Computed values

- wurtz-stannite Cu2MgSiSe4, gadolinium-for-copper substitution, in the growth that favours it most: r²SCAN with HSE06 band edges energy of formation for net charge 0 with the electron chemical potential at the VBM 3.82 eV, energy of formation for net charge -1 with the electron chemical potential at the VBM 5.95 eV, energy of formation for net charge -2 with the electron chemical potential at the VBM 7.60 eV
- magnesium silicide [Fm-3m], magnesium vacancy, in the growth that favours it most: r²SCAN with HSE06 band edges energy of formation for net charge 0 with the electron chemical potential at the VBM 2.04 eV, energy of formation for net charge -1 with the electron chemical potential at the VBM 2.07 eV, energy of formation for net charge -2 with the electron chemical potential at the VBM 2.17 eV
- Cu2HgGeSeS3 [Cm], hydrogen interstitial defect, in the growth that favours it most: r²SCAN with HSE06 band edges energy of formation for net charge +1 with the electron chemical potential at the VBM 0.84 eV, energy of formation for net charge 0 with the electron chemical potential at the VBM 1.77 eV, energy of formation for net charge -1 with the electron chemical potential at the VBM 3.24 eV
- Na2HfSi2O7 [P-1], hafnium vacancy, in the growth that favours it most: r²SCAN with HSE06 band edges energy of formation for net charge -4 with the electron chemical potential at the VBM 17.02 eV